DFT results

Ca₂Cu₅Zn₄ (Fmmm); r²SCAN; states at the Fermi level: 0.41 per eV per atom